Task: estimate the r2SCAN+rVV10//rev-vdW-DF2 result for the reaction Ir(cod)* + O* → Ir* + cyclo[CH(O)CH2CH2CHCHCH2CH2CH]* on Ir(100) (cod: 1,5-cyclooctadiene) (remark: the same calculation in rev-vdW-DF2 missed its lab check; only an estimate, as no saddle converged).
Answer: activation barrier from the separately adsorbed reactants 2.53 eV

Task: estimate the rev-vdW-DF2 on r2SCAN+rVV10 geometries result for the reaction Sn-O + HF → Sn-F + H-O of one molecule with one Sn-O bond in a-ZnSnO3 (at one 2.03 Å bond picked for a low product, with the attacked Sn bonded to 5 O, and the leaving O to 3 Sn at angles of 114° and 144° to the bond) (remark: the same calculation in r2SCAN+rVV10 missed its lab check on reaction energies; a learned potential made the glass; other bonds change too; the search is unsure in glasses with a metal; the molecule splits at another bond first; the attacked bond doesn't fully break).
Answer: reaction energy (from the free gas and the empty glass, negative if favourable) -0.70 eV

Q: What does DFT (PBEsol) give for the band of the umbrella of CH3 bonded to Si (3 modes per cell) at the reacting site before the step O-SiMe3* + TiCl4 → O-TiCl3* + SiMe3Cl (earlier: SiMe3(NMe2) binds at O-H and loses NMe2 as HNMe2) on hydroxylated α-Al2O3(0001), with 15.3 bridging OH per nm² (1.4 nm² cell) (remark: not checked against measurements)?
A: The infrared intensity (per cell, field normal to the surface) is 34 km/mol.

Q: What does DFT-LDA give for a one-layer AlGaS2Se sheet isostructural with α-In2Se3, atomic layers S-Al-Se-Ga-S counted from the bottom (the polar form is the one with its fourfold metal below, in a form with sixfold metals and the middle anion off-centre, on the polar form's lattice) (remark: not checked against measurements)?
A: The energy relative to the polar form is -195.81 meV per 5-atom cell.

Task: estimate the r2SCAN-D4//rev-vdW-DF2 result for gaseous GaC7H16N in the saturated vapor over solid Ga2(C5H10N)2(Me)4 (C5H10N has SMILES [NH-]C1CCCC1) (molecular crystal, space group P21, hypothetical packing copied from the Al analogue) (remark: the same calculation in rev-vdW-DF2 missed its lab check on differences between like compounds; melting and decomposition are ignored; this method overstates metal-organics' vapor pressures, on average over tenfold).
Answer: mole fraction (at the temperature where the vapor pressure is 1 Torr) 5.2e-07

Q: What does rev-vdW-DF2 give for the reaction (Cp)* → cyclo[CCHCHCHCH]* + H* on Si-terminated MnP-type RhSi(011) (axes b < a < c) precovered with 12.6 Si per nm² (1.58 nm² cell) (remark: not checked against measurements; the surface itself rearranges; the search may have missed a lower arrangement of the layer)?
A: The reaction energy (each species adsorbed separately) is -0.09 eV.

Task: estimate the RPBE//r2SCAN+rVV10 result for the reaction Ni* + 2 F* + 2 HCOOH(g) → Ni vacancy + Ni(HCOO)2(g) + 2 HF(g) at a top Ni atom (originally bonded to 5 F) on NiF2(110) (1.20 nm² cell) (remark: r2SCAN+rVV10 missed its lab check on which materials etch; another spin state is close in energy).
Answer: overall reaction energy per atom removed 2.41 eV

Q: What does PW6B95-D3(BJ)//ωB97X-D3(BJ) give for the gas-phase ligand exchange Co(tmeda)Cl2 + SiH2I2 → Co(tmeda)ClI + SiH2ClI (tmeda: tetramethylethylenediamine) (remark: not checked against measurements)?
A: The reaction enthalpy at 298 K is -27.8 kJ/mol.